DFT results

crystal, space group, case, functional, remark, result
Mg3CdZn3O7, "Cm, monoclinic", "neutral V_Mg defect (site 3 of 3), simulation box of 28 atoms", DFT-r2SCAN, -, mean radial displacement of the defect's first coordination shell (positive outward) 0.343 Å; maximum host-atom displacement 0.386 Å
SrAu2Ag2, "I4/mmm, tetragonal", "Pb_Ag defect, 1 in every 10 substituted", DFT-HSE06, doubtful, energy of substitution 0.0 eV